DFT results

With optB88-vdW//rev-vdW-DF2, we obtain for the reaction H2* → 2 H* on Ru(0001) precovered with 1.3 cymene per nm² (1.59 nm² cell, cymene: p-cymene) (remark: the same calculation in rev-vdW-DF2 missed its lab check on clean surfaces' barriers; the clean surface's cell may differ in width; the top lies below the separated reactants or products) a ΔE$_a$,app (covered − clean), with gas-phase reference states of 0.02 eV.
With RPBE//rev-vdW-DF2, we obtain for the decomposition of surface-bound CH$_4$ to surface-bound CH$_3$ and H on Mo(321) with 5.4 coadsorbed C atoms per nm² (slab area 1.11 × 10⁻¹⁴ cm² per cell) (remark: the layer has a lower arrangement that the search missed; the surface itself rearranges; counts from the reactant's rearranged layer; it binds differently on the clean surface) a ΔE$_a$,app (covered − clean), with gas-phase reference states of -0.41 eV.